{"compound": "clean Ag(111)", "system": "etch step CH3F(g) → CH3 (on 2 Ag) + F (on 3 Ag) (CH3F breaking its C-F bond), in-plane supercell area: 1.15 nm2", "method": "r²SCAN+rVV10", "Bader charge of the reacting Ag at the TS [e]": 0.12, "Bader charge of the reacting C at the TS [e]": 0.05, "Bader charge of the reacting F at the TS [e]": -0.68}